- amorphous SiO₂ with 4.1 OH groups/nm², C atom (in C3H7Cl2Si; bonded to 2 H, C and Si) of the adsorbed product of the step O-H* + Si(nPr)Cl3 → O-Si(nPr)Cl2* + HCl, coverage = 0.69/nm2: HSE06 ΔSCF on r2SCAN+rVV10 geometries (remark: its lab check passed, but had no case like this; one small patch, and a learned potential made the glass; the surface is metastable, as it has a lower form; the product may have lower forms) C 1s XPS peak position on a binding-energy scale zeroed at the adsorbate-free surface's vacuum level and calibrated with one measured line 290.14 eV
- gas-phase reaction Mo(NtBu)2Me2 → Mo(NtBu)2Me + Me: a collision-limit estimate on PBE0-D3(BJ) (remark: not checked against measurements) log10 of the upper limit to the high-pressure-limit rate constant (s⁻¹) at 200 °C -13.0, log10 of the upper limit to the high-pressure-limit rate constant (s⁻¹) at 300 °C -7.5, log10 of the upper limit to the high-pressure-limit rate constant (s⁻¹) at 400 °C -3.6
- P42/nmc-phase HfO₂ whose cation sites are 3.12% Sc and whose anion sites are 1.56% H, fully relaxed, single Hf₃₁ScO₆₃H SQS: PBEsol (remark: not checked against measurements) average high-frequency dielectric constant ε_∞ 5.20
- interstitial H in amorphous In-Ga-Zn oxide (In:Ga:Zn = 1:1:2), Fermi level at the conduction band minimum, against ½H2: r²SCAN (remark: a learned potential made the glass; the activation energy is too high, to judge by measurements) sample-to-sample σ of the lowest-site formation energy plus long-range migration barrier, q = +1 0.04 eV
- an adlayer of CN on Si-terminated TiSi(210) (axes b < c < a), 0.97 nm² cell: rev-vdW-DF2 (remark: not checked against measurements) adlayer energy of formation normalized per adsorbate, 1.0 adsorbates per nm², reference gases CH₄, NH₃ and H₂ 1.91 eV, adlayer energy of formation normalized per adsorbate, 2.1 adsorbates per nm², reference gases CH₄, NH₃ and H₂ 1.98 eV, adlayer energy of formation normalized per adsorbate, 3.1 adsorbates per nm², reference gases CH₄, NH₃ and H₂ 2.14 eV, adlayer energy of formation normalized per adsorbate, 4.1 adsorbates per nm², reference gases CH₄, NH₃ and H₂ 2.24 eV, adlayer energy of formation normalized per adsorbate, 6.2 adsorbates per nm², reference gases CH₄, NH₃ and H₂ 2.41 eV, adlayer energy of formation normalized per adsorbate, 8.2 adsorbates per nm², reference gases CH₄, NH₃ and H₂ 2.57 eV
- Sc-alloyed layered hexagonal GaN (buckling fixed at zero) with an overall Sc cation fraction of 16.7% and doped and undoped layers alternating along the c axis, Ga₄₀Sc₈N₄₈ periodic cell, no epitaxial constraint, relaxed lattice: r2SCAN+rVV10 average Bader charge of Ga 1.69 e, average Bader charge of Sc 1.90 e, average Bader charge of N -1.73 e
- gaseous TiF2(NH3), name: amminedifluorotitanium: ωB97M-V//ωB97X-D3(BJ) Ti 3d character of the vertically ionized orbital 68 %, Ti 4s character of the vertically ionized orbital 27 %, hole-orbital RMS radius (vertical ionisation) 1.4 Å
- P42/nmc tetragonal ZrO₂, Ba on 3.12% of cation sites, compensating O vacancies on 1.56% of O sites, lattice-matched to the polar phase's (001) plane under -3% biaxial strain, own minimum-energy orientation, cation disorder from a single Zr₃₁BaO₆₃ SQS: r²SCAN (remark: not checked against measurements) average high-frequency dielectric constant ε_∞ 5.02